Formula; Symmetry; Case; Functional; Remark; Result
β-Si3N4(0001) with NH2 and NH coverages of 6.0 and 6.0 nm⁻²; -; gain peak (mostly the bend of NH bonded to two Si) in the infrared difference spectrum (after less before, reacting groups only, field normal to the surface, 20 cm-1 line width) of the step N-H* + SiMe3Cl → N-SiMe2Cl* + CH4, 1.5 nm² cell; r2SCAN+rVV10; "not checked against measurements; the product may have lower forms"; IR intensity increase ΔI per cell, as one line of the same peak height 89 km/mol
TeF3⁻ formation by electron attachment to gas-phase TeOF3 with loss of a neutral oxygen atom; -; -; PBE0-D3(BJ)//ωB97X-D3(BJ); not checked against measurements; thermodynamic threshold energy at 0 K -0.01 eV
Ni(Me-amd)2 adsorbed on Al/Ni-terminated NiAl(110); -; Me-amd: N,N'-dimethylacetamidinate; rev-vdW-DF2; this method missed its lab check on binding energies; "harmonic-oscillator adsorption free energy at 10 Pa, 200 °C -1.59 eV; harmonic-oscillator adsorption free energy at 10 Pa, 300 °C -1.23 eV; harmonic-oscillator adsorption free energy at 10 Pa, 400 °C -0.88 eV"
amorphous indium gallium zinc oxide with an atomic ratio of In:Ga:Zn = 5:1:6; -; "In atom (neighbours O at 2.04, 2.06, 2.06 and 2.06 Å; nearest metal Zn at 3.08 Å; 2.31 Å from the defect) at an O vacancy (charge +2; the missing O was bonded to 2 In and 2 Zn; nearest metals In at 2.2 Å, Zn at 2.2 Å, Zn at 2.2 Å, In at 2.3 Å and Zn at 3.6 Å)"; r²SCAN; "not checked against measurements; a learned potential made the glass; includes a lasting rearrangement of the glass; without the cell's charged background, about 0.2 eV higher per unit of positive charge; with the core hole its sign may differ"; "initial-state In 1s core-level binding energy shift relative to the In average in the defect-free film 0.02 eV; initial-state ΔBE(In 1s) vs. the same atom without the defect 0.44 eV"
the gas-phase dissociative ionization e⁻ + MgFCl → MgF⁺ + Cl + 2 e⁻; -; -; r2SCAN-D4//ωB97X-D3(BJ); not checked against measurements; thermodynamic threshold energy at 0 K 12.57 eV
HF-promoted aqueous-phase hydrolysis of the Si-O linkage in the Si(OH)2F-OSi(OH)3 cluster representing SiO2; -; 3 further explicit waters, etchant at 1 mol/L, associative path; r2SCAN-D4/SMD//B3LYP-D4; "this method missed its lab check; in ωB97M-V/SMD it lies below a neighboring minimum, so is no barrier from that side"; ΔG_TS1 relative to the sum of the isolated reactants (Si–O bond making, T = 25 °C) 36.9 kJ mol⁻¹
Ru; -; Mg_Ru–V_Ru center, in the lowest form on its migration path; RPBE; "a rival form or path lies close; the same calculation in PBEsol missed its lab check"; "lowest principal elastic dipole moment (positive sign: defect expands the lattice) -3.4 eV; P2, elastic dipole tensor eigenvalue with P1 ≤ P2 ≤ P3 (positive for expansion) -2.4 eV; P1 (elastic dipole principal values ordered P1 ≥ P2 ≥ P3, positive for dilatation of the crystal) 1.6 eV"
α-quartz SiO2; P3221, trigonal; Na_i, net spin 1 μB at charge 0 and 0 μB at charge -1, in a metastable form at charge 0; r²SCAN; "one charge is never the lowest (negative U); one vibration describes it poorly; such barriers missed their lab check, and real ones can be far lower"; "height of the crossing point above the initial-state minimum in the configuration coordinate diagram, electron capture at q = 0 0.02 eV; electron capture barrier from Marcus theory (initial charge state 0) 0.01 eV"
amorphous indium gallium zinc oxide with an atomic ratio of In:Ga:Zn = 1:1:4; -; O atom (bonded to 1 Ga and 3 Zn at 1.81 to 2.23 Å), defect-free, quenched sample 1; HSE06 on r2SCAN geometries; "such values missed their lab check; a learned potential made the glass"; C_Q(¹⁷O) -2.42 MHz
dissociation of an isolated HfHCl3 molecule into HfCl3 and H⁻ upon capture of a free electron; -; -; PBE0-D3(BJ)//ωB97X-D3(BJ); not checked against measurements; thermodynamic threshold energy at 0 K 2.54 eV
amorphous InGaZnO4 (cooled at 270 K/ps); -; "O atom (neighbours Ga at 1.78 Å (which has 4 O), Zn at 1.91 Å (4 O), Zn at 2.03 Å (3 O); 2.67 Å from the defect) at an O vacancy holding one H (charge -1; as H on metal; the missing O was bonded to 1 In, 1 Ga and 2 Zn; nearest metals Zn at 1.8 Å, In at 2.0 Å, Ga at 2.2 Å, Zn at 2.3 Å and In at 3.4 Å)"; HSE06 ΔSCF on r2SCAN geometries; "not checked against measurements; a learned potential made the glass; it may ionize in a larger cell; metals trap two of the electrons, and in HSE06 such forms are almost never as stable as charge +1; includes a lasting rearrangement of the glass; without the cell's charged background, about 0.2 eV higher per unit of positive charge"; O 1s XPS binding energy shift vs. the mean over O atoms in the defect-free film -0.27 eV
gaseous RhCl(NH2); -; name: amidochlororhodium; binary-encounter-Bethe (BEB) theory on Hartree-Fock orbitals with an ωB97M-V threshold; "not checked against measurements; Hartree-Fock's electronic state may differ from DFT's; a ground state's spin is unsure"; "total electron-impact ionization cross section at 10 eV 0.0669 Å²; total electron-impact ionization cross section at 12 eV 0.639 Å²; total electron-impact ionization cross section at 15 eV 2.06 Å²; total electron-impact ionization cross section at 20 eV 4.45 Å²; total electron-impact ionization cross section at 30 eV 7.71 Å²; total electron-impact ionization cross section at 50 eV 10.4 Å²"
amorphous indium gallium zinc oxide with an atomic ratio of In:Ga:Zn = 1:4:1; -; "O atom (bonded to 2 Ga and 1 Zn; 3.54 Å from the defect) at an O vacancy (charge +2; the missing O was bonded to 2 In and 1 Ga; nearest metals Ga at 2.2 Å, In at 2.5 Å, In at 2.6 Å, Ga at 3.1 Å and In at 3.4 Å)"; HSE06 on r2SCAN geometries; "such values missed their lab check; a learned potential made the glass"; C_Q(¹⁷O) 5.09 MHz
single Mn atom on freestanding 1T-PtSe2 monolayer with two Se vacancies at nearest sites on opposite faces; -; -; rev-vdW-DF2 on r2SCAN+rVV10 geometries; "not checked against measurements; leaving the opening costs more"; through-plane migration barrier across the sheet from the landing site 0.65 eV
hexagonal Zr5AlPb3; P63/mcm, hexagonal; r2SCAN structure; PBEsol + Boltzmann transport with a constant mean free path; "the same calculation in r2SCAN missed its lab check; the mean Hall coefficient's sign depends on the scattering that is assumed; so anisotropic that a polycrystal's value can lie far from the mean"; "295 K Hall concentration (unsigned, from the mean Hall coefficient) 2.65 ×10²² cm⁻³; ratio of Hall mobility to mean free path (in nm) at 295 K 1.03 cm²/(V s)"
a free-standing (110) film of 5 cation layers cut from monoclinic (P21/c) HfO2; -; bare; r2SCAN+rVV10; not checked against measurements; "ECN of cation layer 1 from the higher-vacuum-level face 4.5; ECN of cation layer 2 from the higher-vacuum-level face 6.7; ECN of cation layer 3 from the higher-vacuum-level face 6.7; ECN of cation layer 4 from the higher-vacuum-level face 6.5; ECN of cation layer 5 from the higher-vacuum-level face 5.3"
clean (110) surface of molybdenum; -; "reaction Hf(NMe2)4 → C8H23HfN4* + H* (by C-H scission; Hf(NMe2)4 = tetrakis(dimethylamido)hafnium) at a full inhibitor layer of butylphosphonic acid (bound by BuPO3H2 → PC4H10O3* + ½ H2; 5.9 per nm²), 1.54 nm² cell, gas at 10 Pa"; transition-state theory on r2SCAN+rVV10; "not checked against measurements; a surface atom is drawn up, over an unknown barrier; from a constrained structure, not a true saddle; its electronic state is in doubt; the final products' energy is unknown; the inhibitors move aside, over an unknown barrier; with estimated vibrations"; "log10(net TOF / s⁻¹) at 150 °C, without competing reactions -114.0; log10(net TOF / s⁻¹) at 250 °C, without competing reactions -93.4; log10(net TOF / s⁻¹) at 350 °C, without competing reactions -79.4"
dissociation of an isolated FeCl2(CO)2 molecule into FeCl(CO)2 and Cl⁻ upon capture of a free electron; -; -; B2GP-PLYP-D3(BJ)//ωB97X-D3(BJ); "not checked against measurements; a ground state's spin is unsure; spin-contaminated"; thermodynamic threshold energy at 0 K -0.12 eV
cubic Si; Fd-3m, cubic; interstitial lithium atom at an extrinsic-type stacking fault lying in the (111) plane, charge +1, relative to its lowest site in the bulk; r2SCAN (VASP); not checked against measurements; "segregation energy at a site with 4 silicon neighbours, 0.4 Å from the fault centre -0.026 eV; segregation energy at a site with 6 silicon neighbours, 3.2 Å from the fault centre -0.136 eV; segregation energy at a site with 4 silicon neighbours, 5.9 Å from the fault centre -0.015 eV; segregation energy at a site with 4 silicon neighbours, 15.3 Å from the fault centre 0.000 eV"
reaction ICN⁺(g) → CN(g) + I⁺(g); -; parent molecule: cyanogen iodide; ωB97M-V//ωB97X-D3(BJ); not checked against measurements; E_diss at 0 K 3.06 eV
Ge(100)-(2×1):H with one H per dimer atom; -; etch step (*Ge)2(*GeH)GeH + H2(g) → (*Ge)2GeH2 + *GeH2 (H2 breaking the Ge-Ge dimer bond), 1.28 nm² cell; rev-vdW-DF2//r2SCAN+rVV10; not checked against measurements; "pre-reaction adsorption energy (negative = favorable) -0.02 eV; energy of reaction (infinitely separated reactants to product) 0.08 eV"
otherwise H-covered Si(001)-2×1; -; "reaction SiH3* + H* → SiH2* + H2(g) (elimination from an adsorbed fragment; the group's H leaves with the other site's H) at the two atoms of one dimer (Ge-SiH3 and Ge-H), 2.36 nm² cell"; transition-state theory on rev-vdW-DF2//r2SCAN+rVV10; "not checked against measurements; a spin crossing wasn't calculated"; "log10(k/s⁻¹) at 400 °C -1.9; log10(k/s⁻¹) at 600 °C 1.9; log10(k/s⁻¹) at 800 °C 4.3; log10(k/s⁻¹) at 1000 °C 5.9"
gas-phase reaction Ni(EtCp)2 + H2O → Ni(EtCp)(OH) + EtCpH; -; -; r2SCAN-D4//PBE0-D3(BJ); "not checked against measurements; the saddle lies below the separated products; the barrier from the reactants' complex may be much higher"; one-step enthalpic barrier at 298 K, measured from the isolated reactants 79.3 kJ mol⁻¹
hexagonal La2O3; P-3m1; Ti on La's site, charge +1, atom: O with 5 La at 2.43 to 2.81 Å, 3.5 Å from the defect; HSE06 ΔSCF on r2SCAN geometries; such values missed their lab check; "O 1s BE shift referenced to the same crystallographic site in the pristine host -0.18 eV; O 1s binding energy minus its site-averaged value in the defect-free lattice -0.44 eV"